Computed values

Task: estimate the hybrid DFT (HSE06) result for BaMn2Ge2(101) [I4/mmm, No. 139] (7.7 Å thick) (remark: doubtful: it includes the strain energy of another functional's geometry).
Answer: surface energy 1.25 J/m²